Crystal & Symmetry & Case & Method & Remark & Electron affinity χ [eV] \\
\hline
orthorhombic YbH$_{2}$ & - & (110) surface, 7.4 Å film & HSE & 4f levels left out & 1.63 \\
Li4NH & I41/a & (001) surface, 9.8 Å film & WC & - & 1.35 \\